Computed values

Task: estimate the HSE06 result for a neutral vacant Sb site (Va_Sb) (3-fold site) in KSb₂Se₄ (P1̄) (28-atom cell, from the pure elements) (remark: doubtful: it includes the strain energy of another functional's geometry).
Answer: defect formation enthalpy ΔHf 2.11 eV

Task: estimate the HSE06 result for InAl3As3Sb (C2).
Answer: computed largest gap near EF 1.313 eV and computed E_gap (HOMO-LUMO) 1.313 eV

Q: What does PBEsol give for a neutral vacant Se site (Va_Se) (site 1 of 5) in a sheet of Mo₂NbSSe₅ (27-atom cell)?
A: The density of states within about 0.4 eV of the Fermi energy is 0.386 states/eV per atom.

Q: What does HSEsol+SOC give for a 2D form of tin monoarsenide (R3m) (1 layer)?
A: The computed band-gap energy is 1.71 eV.

Task: estimate the MACE-MPA-0+D3(BJ) (machine-learned potential) result for a neutral vacant Se site (Va_Se) (site 4 of 7) in Cs₃PSe₇Sn (P1̄) (24-atom cell, from the pure elements).
Answer: defect formation enthalpy ΔHf 0.64 eV

Task: estimate the r2SCAN result for a neutral vacant La site (Va_La) in La-Ni-Zn compound LaNi₄Zn₂ (I4/mmm) (28-atom cell, from the pure elements).
Answer: defect formation enthalpy ΔHf 3.71 eV

Task: estimate the PBEsol+DMFT result for CoTeBr (Cm).
Answer: largest long-lived d-shell local moment in the paramagnetic state 0.038 μ_B and maximum instantaneous local moment of a d shell 1.361 μ_B

Task: estimate the HISS result for the I₆MnSbTl(112̄0) surface (P312) (3.8 Å film).
Answer: magnetic moment per atom 0.56 μB per atom

Q: What does PBEsol give for a Pt atom occupying an Ir lattice site (Pt_Ir) (10-fold site) in Zr-Ir-Sn compound ZrIrSn (P6̄2c) (1 in 12)?
A: The substitutional energy is -0.56 eV.

Task: estimate the LDA result for Zr2CoPd3Ge3 (Amm2).
Answer: computed band-gap energy 0.00 eV

Task: estimate the HSE06 result for an As atom occupying a N lattice site (As_N) (site 2 of 8) in Ge₃In₂N₈Zn₃ (Pm) (1 in 16) (remark: doubtful: it includes the strain energy of another functional's geometry).
Answer: substitutional energy 1.42 eV

Q: What does HSE06 give for a neutral native O interstitial (Oᵢ) in BaH₄O₃ (Pmc2₁) (32-atom cell)?
A: The computed largest gap near EF is 5.812 eV and the computed E_gap (HOMO-LUMO) is 5.812 eV.

Q: What does EAM (force field) give for the Fe-Pt compound FePt₅ (C2/m)?
A: The V/N is 14.3 Å³/atom.

Q: What does LDA give for the zirconium cobalt germanide ZrCo₄Ge₆ (I4̄2m) (remark: doubtful: it includes the strain energy of another functional's geometry)?
A: The formation enthalpy is -0.41 eV atom⁻¹.

Task: estimate the MS0 result for a Cu atom occupying an Ir lattice site (Cu_Ir) in Mg-Ta-Ir-Zn compound MgTaIrZn (F4̄3m) (1 in 8) (remark: doubtful: the cell isn't fully relaxed).
Answer: substitutional energy 2.05 eV

Task: estimate the WC result for La₂Mn₂O₃Se₂ (I4/mmm) (remark: not the ground state).
Answer: magnetic moment per atom 0.98 μB per atom

Q: What does r2SCAN give for a neutral Au-on-Y antisite in YAuIn (P31m) (27-atom cell)?
A: The avg. 1NN radial relaxation around the defect (+ outward, − inward) is -0.037 Å and the largest displacement of a host atom is 0.211 Å.

Q: What does HSE06 give for a neutral I vacancy (1-fold site) in MnI4 (P-1) (30-atom cell)?
A: The computed E_gap (HOMO-LUMO) is 0.016 eV, the net μ_spin per cell is 19 μ_B and the max. atomic spin moment ms is 4.224 μ_B.

Task: estimate the HSE06 result for a neutral vacant Mo site (Va_Mo) in ordered TiW₀.₅Mo₀.₅Te₄ (P6̄m2) (48-atom cell, from the pure elements) (remark: doubtful: it includes the strain energy of another functional's geometry).
Answer: defect formation enthalpy ΔHf 3.76 eV

Task: estimate the HSE06 result for a S atom occupying a Te lattice site (S_Te) (site 3 of 7) in ordered Cd₀.₈₇₅Zn₀.₁₂₅Se₀.₁₂₅Te₀.₈₇₅ (Cm) (1 in 21) (remark: doubtful: it includes the strain energy of another functional's geometry).
Answer: substitutional energy -0.19 eV

Task: estimate the SOGGA11 result for TiIr2In (P4/mmm).
Answer: density of states within about 0.4 eV of the Fermi energy 0.435 states/eV per atom

Q: What does PET-OMAD-S+D3(BJ) (machine-learned potential) give for a Si atom occupying an In lattice site (Si_In) (site 1 of 2) in magnesium indium hafnium oxide MgIn₂HfO₆ (R3) (1 in 8)?
A: The substitutional energy is -1.94 eV.

Q: What does r2SCAN give for a (100)-oriented surface of yttrium cobalt aluminum carbide YCo₂AlC (Cmcm) (3.8 Å film)?
A: The surface energy per unit area is 2.04 J m-2.

Task: estimate the HSE06 result for a thin (110)-oriented layer of Sc-Pt-Ag-Zn compound ScPtAgZn (about 9 Å thick) (remark: doubtful).
Answer: density of states within about 0.2 eV of the Fermi energy 0.347 states/eV per atom